4H-silicon carbide in P6_3mc, #186, Ge_Si-O_C pair, 4H polytype, charge 0, C1 symmetry, atom: the defect's O, with 2 Si as neighbours; r2SCAN; Si-O-Si angle: 141 degrees
amorphous In-Ga-Zn-O (In:Ga:Zn = 2:1:1), O atom (bonded to 3 In; 3.97 Å from the defect) at interstitial H (charge -1; as a hydroxyl; nearest metals In at 2.5 Å, Zn at 2.5 Å, In at 2.6 Å, In at 2.6 Å and Zn at 2.7 Å); HSE06 on r2SCAN geometries (remark: such values missed their lab check; a learned potential made the glass; metals trap two of the electrons, and in HSE06 such forms are almost never as stable as charge +1; the sign means little, as η is near 1); C_Q(¹⁷O): 4.17 MHz
gaseous Nb(O)Me3⁻, doublet, anion of: trimethyloxoniobium; ωB97X-D3(BJ); distance between Nb and O: 1.731 angstrom; shortest centre–ligand Nb–C bond distance: 2.229 angstrom; maximum centre-to-ligand Nb–C distance: 2.260 angstrom; C-Nb-C bond angle (min.): 91 degrees; maximum bond angle θ(C-Nb-C): 113 degrees; smallest C–Nb–O bond angle: 106 degrees
gaseous isopropoxodimethylindium (InMe2(OiPr)), In atom (bonded to O and 2 C), isolated molecular species; RPBE ΔSCF on r2SCAN+rVV10 geometries (remark: its lab check passed, but lacked some of these elements); BE(In 3d5/2) − BE(In 3d5/2, In bonded to 3 C in gaseous InMe3): 0.18 eV
amorphous SiO2 surface at a coverage of 4.1 OH per nm², C atom (in a molecule with no bond to the surface; bonded to H, O and C) of intact adsorbed benzaldehyde, coverage = 0.69/nm2; r2SCAN ΔSCF on r2SCAN+rVV10 geometries (remark: its lab check passed, but had no case like this; one small patch, and a learned potential made the glass; the surface is metastable, as it has a lower form; at best metastable, as a reacted form is lower); carbon 1s ionisation energy referred to the adsorbate-free surface's vacuum level after calibration against a single measured line: 293.22 eV
the third transition state in the aqueous cleavage of the Si-Si bond of Si(SiH3)F2-SiH3 (a cluster model of silicon) by HF with acetic acid, 3 further explicit waters, etchant at 1 mol/L, its parts already together, associative path; at this point: 2 H transfers; B3LYP-D4/C-PCM; length of the Si–Si bond to the leaving group: 4.160 angstrom; magnitude of the imaginary frequency ν‡: 679 cm^-1
8-formula-unit anatase TiO2 supercell with 3 Ge substituted for Ti, SG P2, 1 SQS cell, unstressed, ideal-anatase axes a ≤ b; r2SCAN+rVV10 (remark: not checked against measurements); a-axis length: 3.739 angstrom; b-axis lattice constant: 3.739 angstrom; lattice parameter c: 9.429 angstrom; V/Z: 32.96 Å^3; maximum angular distortion of the unit cell from 90°: 0.2 degrees
antipolar orthorhombic (Pbca) HfO2 with Sc on 3.12% of the cation sites and F on 1.56% of the anion sites, stress-free, one quasi-random Hf31ScO63F cell; HSE06 on r2SCAN+rVV10 geometries (remark: not checked against measurements); computed bandgap (counting any defect levels): 6.04 eV